Computed values

rhombohedral cuprous sulfide in R-3m was studied in r2SCAN meta-GGA, where its E_hull equals 76 meV per atom, its energy of cohesion equals 3.73 eV atom⁻¹ and its calculated density equals 4.40 g/cm^3. In experiments on Cu2S (chalcocite, orthorhombic), the density is 5.6 g/cm³. In experiments on Cu2S (phase not stated), the cohesive energy is 3.55 eV per atom (heats of formation).
monoclinic Cu2Mg3As3O12 in C2/c was studied in r2SCAN meta-GGA, where its E_hull equals 0.0 meV per atom, its energy of cohesion equals 4.61 eV atom⁻¹ and its calculated density equals 4.32 g/cm^3.